Simulation summary

harmonic transition-state theory on RPBE//rev-vdW-DF2 run on reaction Ir(hfac)(CO)2* → Ir(CO)2* + hfac* on Ir(111) precovered with 4.3 C2H5 per nm², 1.61 nm² cell, hfac: hexafluoroacetylacetonate (remark: the barrier may be too high, as the path starts above the reactants' lowest state; any barrier to entering the layer is left out; may be too fast, as any rise to the separated fragments isn't counted) finished: log10 of the reactive sticking coefficient at 300 °C, neglecting site blocking by the layer = -45.9